1. bicrystal of bcc Mo with interstitial O at the asymmetric Σ33 33.6° boundary (-2 -13 5)∥(-3 -3 2), site ranked 18 of 90 by stability with a machine-learned interatomic potential (1 = most stable), 0.72 solute atoms/nm²: r2SCAN shortest O-Mo distance 2.11 Å, Bader charge of the O solute -1.27 e, Voronoi volume of the O solute 10.3 Å³